intermediate of the gas-phase ligand exchange Ru(EtCp)2 + AlH3 → RuH(EtCp) + AlH2(EtCp), singlet, both breaking and forming bonds present; ωB97X-D3(BJ); relative entropy at 298 K and 1 bar (vs. separated reactants): -155.7 J/(mol K); length of the extra ruthenium-aluminum bond connecting the two reaction partners: 2.39 angstrom; Mayer bond order of the extra ruthenium–aluminum bond connecting the two reactant fragments: 0.56; length of the extra ruthenium-hydrogen bond connecting the two reaction partners: 1.69 angstrom; Mayer bond order of the extra ruthenium–hydrogen bond connecting the two reactant fragments: 0.45; sum of Hirshfeld charges on the atoms of the first reactant: 0.01 e
reactant complex of the gas-phase reaction Al(CH3CH(CH3)O)(CH3)2 + Si(OH)(OSiH3)3 → Al(OSi(OSiH3)3)(CH3)2 + CH3CH(CH3)OH, singlet; second reactant: a molecular model of a lone silanol; surface modeled: silica; ωB97X-D3(BJ); relative entropy at 298 K and 1 bar (vs. separated reactants): -253.1 J/(mol K); length of the extra aluminum-oxygen bond connecting the two reaction partners: 1.96 angstrom; Mayer bond order of the extra aluminum–oxygen bond connecting the two reactant fragments: 0.46; sum of Hirshfeld charges on the atoms of the first reactant: -0.14 e
reactant complex (RC) of the protolysis InCl3(g) + HI(g) → InCl2I(g) + HCl(g), S = 0; ωB97X-D3(BJ); relative entropy at 298 K and 1 bar (vs. separated reactants): -103.5 J/(mol K); sum of Hirshfeld charges on the atoms of the first reactant: -0.29 e
the reactant complex of the gas-phase ligand exchange Rh(CH2CHCH2)(CO)2 + BH3 → RhH(CO)2 + BH2CH2CHCH2, singlet; ωB97X-D3(BJ); relative entropy at 298 K and 1 bar (vs. separated reactants): -143.4 J/(mol K); length of the extra rhodium-boron bond connecting the two reaction partners: 2.41 angstrom; Mayer bond order of the extra rhodium–boron bond connecting the two reactant fragments: 0.38; sum of Hirshfeld charges on the atoms of the first reactant: 0.32 e
product complex of the gas-phase reaction Hf(N(CH3)2)3Cp + C6H5OH → Hf(OC6H5)(N(CH3)2)2Cp + HN(CH3)2, singlet; second reactant: a molecular model of a phenolic hydroxyl; surface modeled: an oxidised carbon mask, or a resist; ωB97X-D3(BJ); relative entropy at 298 K and 1 bar (vs. separated reactants): -212.4 J/(mol K); sum of Hirshfeld charges on the atoms of the first reactant: 0.18 e
an intermediate of the gas-phase oxidative addition MoCl4 + N2H4 → Mo(NH2)2Cl4, triplet, with both the old and the new bonds; ωB97X-D3(BJ); relative entropy at 298 K and 1 bar (vs. separated reactants): -174.3 J/(mol K); sum of Hirshfeld charges on the atoms of the first reactant: -0.49 e; net spin population on the first reactant fragment: 1.97
the reactant complex of the gas-phase abstraction RhCl(PF3)2 + SiCl3 → Rh(PF3)2 + SiCl4, doublet; ωB97X-D3(BJ); relative entropy at 298 K and 1 bar (vs. separated reactants): -174.3 J/(mol K); length of the extra rhodium-silicon bond connecting the two reaction partners: 2.25 angstrom; Mayer bond order of the extra rhodium–silicon bond connecting the two reactant fragments: 1.06; sum of Hirshfeld charges on the atoms of the first reactant: 0.05 e; net spin population on the first reactant fragment: 0.96
an intermediate of the gas-phase reaction RuCp2 + SiF(OSiH3)3 → RuCpF + Si(OSiH3)3(cyclo[CHCHCHCHCH]), singlet, with both the old and the new bonds; second reactant: a molecular model of a fluoride; surface modeled: silica; ωB97X-D3(BJ); relative entropy at 298 K and 1 bar (vs. separated reactants): -194.3 J/(mol K); sum of Hirshfeld charges on the atoms of the first reactant: 0.46 e
entrance complex for the Rh(CO)2 + CH3Cl abstraction channel of the gas-phase RhCl(CO)2 + CH3 reaction, doublet state; ωB97X-D3(BJ); relative entropy at 298 K and 1 bar (vs. separated reactants): -139.0 J/(mol K); length of the extra rhodium-carbon bond connecting the two reaction partners: 2.06 angstrom; Mayer bond order of the extra rhodium–carbon bond connecting the two reactant fragments: 1.04; sum of Hirshfeld charges on the atoms of the first reactant: 0.14 e; net spin population on the first reactant fragment: 0.93
complex formed by AlF3 and SiH3N(CH3)2 in the gas phase before they exchange ligands to produce Al(N(CH3)2)F2 and SiH3F, S = 0; ωB97X-D3(BJ); relative entropy at 298 K and 1 bar (vs. separated reactants): -167.5 J/(mol K); sum of Hirshfeld charges on the atoms of the first reactant: -0.38 e
product complex of the vapor-phase ligand redistribution MoBr4 + AlH3 → MoHBr3 + AlH2Br, on the triplet surface; ωB97X-D3(BJ); relative entropy at 298 K and 1 bar (vs. separated reactants): -129.7 J/(mol K); length of the extra molybdenum-aluminum bond connecting the two reaction partners: 2.89 angstrom; Mayer bond order of the extra molybdenum–aluminum bond connecting the two reactant fragments: 0.29; length of the extra molybdenum-hydrogen bond connecting the two reaction partners: 1.80 angstrom; Mayer bond order of the extra molybdenum–hydrogen bond connecting the two reactant fragments: 0.46; length of the extra bromine-aluminum bond connecting the two reaction partners: 2.41 angstrom
the reactant complex of the gas-phase protolysis Zn(C2H5)2 + CH3CH(CH3)OH → Zn(CH3CH(CH3)O)(C2H5) + C2H6, singlet; ωB97X-D3(BJ); relative entropy at 298 K and 1 bar (vs. separated reactants): -167.9 J/(mol K); sum of Hirshfeld charges on the atoms of the first reactant: -0.14 e
an intermediate of the gas-phase oxidative addition Co(CO)2(NO) + Si2H6 → Co(SiH3)2(CO)2(NO), singlet, with both the old and the new bonds; ωB97X-D3(BJ) (remark: spin-contaminated); relative entropy at 298 K and 1 bar (vs. separated reactants): -178.0 J/(mol K); sum of Hirshfeld charges on the atoms of the first reactant: 0.08 e; magnitude of the net spin population on the first reactant's atoms: 0.00
product complex of the gas-phase ligand exchange Al(CH3CH(CH3)O)(CH3)2 + SiH2Cl2 → Al(CH3CH(CH3)O)(CH3)Cl + SiH2ClCH3, S = 0; ωB97X-D3(BJ); relative entropy at 298 K and 1 bar (vs. separated reactants): -187.5 J/(mol K); length of the extra aluminum-chlorine bond connecting the two reaction partners: 2.43 angstrom; Mayer bond order of the extra aluminum–chlorine bond connecting the two reactant fragments: 0.42; sum of Hirshfeld charges on the atoms of the first reactant: 0.01 e
product complex of the gas-phase protolysis Ni(CH2CHCH2)Cp + HI → NiCpI + CH3CHCH2, S = 0; ωB97X-D3(BJ); relative entropy at 298 K and 1 bar (vs. separated reactants): -139.4 J/(mol K); sum of Hirshfeld charges on the atoms of the first reactant: 0.22 e
reactant complex of the gas-phase protolysis NiCp2 + N2H4 → Ni(NH2NH)Cp + CpH, on the triplet surface; ωB97X-D3(BJ); relative entropy at 298 K and 1 bar (vs. separated reactants): -114.4 J/(mol K); sum of Hirshfeld charges on the atoms of the first reactant: -0.01 e; net spin population on the first reactant fragment: 2.00
gas-phase AlH(CH3)2···Al(C2H5)3 adduct formed prior to ligand exchange to Al(C2H5)(CH3)2 and AlH(C2H5)2, S = 0; ωB97X-D3(BJ); relative entropy at 298 K and 1 bar (vs. separated reactants): -205.5 J/(mol K); internuclear distance R(Al–Al) of the extra bond between the two reacting species: 2.54 angstrom; Mayer bond order of the additional Al–Al bond between the two reactants: 0.21; length of the extra carbon-aluminum bond connecting the two reaction partners: 2.13 angstrom; Mayer bond order of the extra carbon–aluminum bond connecting the two reactant fragments: 0.62; sum of Hirshfeld charges on the atoms of the first reactant: -0.02 e
the reactant complex of the gas-phase insertion RhCl(PF3)2 + SiH2 → Rh(SiH2Cl)(PF3)2, singlet; ωB97X-D3(BJ); relative entropy at 298 K and 1 bar (vs. separated reactants): -157.3 J/(mol K); length of the extra rhodium-hydrogen bond connecting the two reaction partners: 1.72 angstrom; Mayer bond order of the extra rhodium–hydrogen bond connecting the two reactant fragments: 0.41; sum of Hirshfeld charges on the atoms of the first reactant: 0.08 e
entrance-channel complex of the gas-phase HfCl4 + Si(OH)(OSiH3)3 → Hf(OH)Cl3 + SiCl(OSiH3)3 reaction, singlet; second reactant: a molecular model of a lone silanol; surface modeled: silica; ωB97X-D3(BJ); relative entropy at 298 K and 1 bar (vs. separated reactants): -219.7 J/(mol K); length of the extra hafnium-oxygen bond connecting the two reaction partners: 2.34 angstrom; Mayer bond order of the extra hafnium–oxygen bond connecting the two reactant fragments: 0.27; sum of Hirshfeld charges on the atoms of the first reactant: -0.25 e
precursor complex for the gas-phase IrF6 + SiCl2 → Ir(SiCl2F)F5 insertion, quartet state; ωB97X-D3(BJ); relative entropy at 298 K and 1 bar (vs. separated reactants): -135.5 J/(mol K); length of the extra fluorine-silicon bond connecting the two reaction partners: 2.60 angstrom; Mayer bond order of the extra fluorine–silicon bond connecting the two reactant fragments: 0.14; sum of Hirshfeld charges on the atoms of the first reactant: -0.26 e; net spin population on the first reactant fragment: 2.09
intermediate of the gas-phase ligand exchange Nb((CH3)3CN)(N(CH3)2)3 + BH3 → NbH((CH3)3CN)(N(CH3)2)2 + BH2N(CH3)2, singlet, both breaking and forming bonds present; ωB97X-D3(BJ); relative entropy at 298 K and 1 bar (vs. separated reactants): -162.0 J/(mol K); length of the extra niobium-boron bond connecting the two reaction partners: 2.43 angstrom; Mayer bond order of the extra niobium–boron bond connecting the two reactant fragments: 0.28; length of the extra niobium-hydrogen bond connecting the two reaction partners: 2.38 angstrom; Mayer bond order of the extra niobium–hydrogen bond connecting the two reactant fragments: 0.13; sum of Hirshfeld charges on the atoms of the first reactant: 0.26 e
post-reactive complex in the gas-phase abstraction reaction of H atoms with AlF3 to give AlF2 and HF, doublet state; ωB97X-D3(BJ); relative entropy at 298 K and 1 bar (vs. separated reactants): -66.9 J/(mol K); sum of Hirshfeld charges on the atoms of the first reactant: -0.24 e; net spin population on the first reactant fragment: 0.99
product complex of the gas-phase reaction Si(CH3)3(NHSi(CH3)3) + Si(OH)(OSiH3)3 → Si(OH)(CH3)3 + Si(CH3)3(NHSi(OSiH3)3), singlet; second reactant: a molecular model of a lone silanol; surface modeled: silica; ωB97X-D3(BJ); relative entropy at 298 K and 1 bar (vs. separated reactants): -218.3 J/(mol K); sum of Hirshfeld charges on the atoms of the first reactant: 0.14 e
product complex of the vapor-phase ligand redistribution ScCl3 + AlI3 → ScCl2I + AlClI2, S = 0; ωB97X-D3(BJ); relative entropy at 298 K and 1 bar (vs. separated reactants): -168.5 J/(mol K); length of the extra chlorine-aluminum bond connecting the two reaction partners: 2.26 angstrom; Mayer bond order of the extra chlorine–aluminum bond connecting the two reactant fragments: 0.68; sum of Hirshfeld charges on the atoms of the first reactant: 0.11 e
the reactant complex of the gas-phase oxidative addition Rh(MeCp) + SiH2Cl2 → Rh(SiH2Cl)(MeCp)Cl, triplet; ωB97X-D3(BJ); relative entropy at 298 K and 1 bar (vs. separated reactants): -170.5 J/(mol K); length of the extra rhodium-hydrogen bond connecting the two reaction partners: 1.61 angstrom; Mayer bond order of the extra rhodium–hydrogen bond connecting the two reactant fragments: 0.61; sum of Hirshfeld charges on the atoms of the first reactant: 0.20 e; net spin population on the first reactant fragment: 1.82
entrance-channel complex of the gas-phase WF6 + SiH(NH2)3 → WHF5 + SiF(NH2)3 reaction, singlet; second reactant: a molecular model of a hydride on nitride; surface modeled: silicon nitride; ωB97X-D3(BJ); relative entropy at 298 K and 1 bar (vs. separated reactants): -170.4 J/(mol K); length of the extra tungsten-nitrogen bond connecting the two reaction partners: 2.25 angstrom; Mayer bond order of the extra tungsten–nitrogen bond connecting the two reactant fragments: 0.57; sum of Hirshfeld charges on the atoms of the first reactant: -0.27 e
product complex of the vapor-phase ligand redistribution MoO2I2 + Al(CH3)3 → MoO2(CH3)I + Al(CH3)2I, S = 0; ωB97X-D3(BJ); relative entropy at 298 K and 1 bar (vs. separated reactants): -176.4 J/(mol K); length of the extra oxygen-aluminum bond connecting the two reaction partners: 1.85 angstrom; Mayer bond order of the extra oxygen–aluminum bond connecting the two reactant fragments: 0.65; sum of Hirshfeld charges on the atoms of the first reactant: -0.02 e
product complex of the vapor-phase ligand redistribution Al(CH3)2Cl + AlH3 → AlH(CH3)2 + AlH2Cl, S = 0; ωB97X-D3(BJ); relative entropy at 298 K and 1 bar (vs. separated reactants): -154.8 J/(mol K); internuclear distance R(Al–Al) of the extra bond between the two reacting species: 2.58 angstrom; Mayer bond order of the additional Al–Al bond between the two reactants: 0.34; length of the extra aluminum-hydrogen bond connecting the two reaction partners: 1.77 angstrom; Mayer bond order of the extra aluminum–hydrogen bond connecting the two reactant fragments: 0.42; sum of Hirshfeld charges on the atoms of the first reactant: -0.06 e
precursor complex for the gas-phase CuCl + SiH2 → Cu(SiH2Cl) insertion, S = 0; ωB97X-D3(BJ); relative entropy at 298 K and 1 bar (vs. separated reactants): -137.6 J/(mol K); sum of Hirshfeld charges on the atoms of the first reactant: -0.19 e
product complex of the gas-phase reaction C6H5NH2 + Si(OH)3(Si(OH)3) → SiH(OH)3 + Si(OH)3(NHC6H5), singlet; second reactant: a molecular model of an oxygen vacancy, which is an Si-Si bond; surface modeled: silica; ωB97X-D3(BJ); relative entropy at 298 K and 1 bar (vs. separated reactants): -191.7 J/(mol K); sum of Hirshfeld charges on the atoms of the first reactant: -0.17 e
gas-phase AlH(CH3)2···Zn(C2H5)2 adduct formed prior to ligand exchange to Al(C2H5)(CH3)2 and ZnH(C2H5), S = 0; ωB97X-D3(BJ); relative entropy at 298 K and 1 bar (vs. separated reactants): -180.7 J/(mol K); length of the extra aluminum-zinc bond connecting the two reaction partners: 2.51 angstrom; Mayer bond order of the extra aluminum–zinc bond connecting the two reactant fragments: 0.16; length of the extra carbon-zinc bond connecting the two reaction partners: 2.61 angstrom; Mayer bond order of the extra carbon–zinc bond connecting the two reactant fragments: 0.15; sum of Hirshfeld charges on the atoms of the first reactant: -0.19 e
gas-phase MoOCl4···Si(OH)(OSiH3)3 reactant complex leading to MoO(OSi(OSiH3)3)Cl3 + HCl, singlet; second reactant: a molecular model of a lone silanol; surface modeled: silica; ωB97X-D3(BJ); relative entropy at 298 K and 1 bar (vs. separated reactants): -201.7 J/(mol K); sum of Hirshfeld charges on the atoms of the first reactant: 0.00 e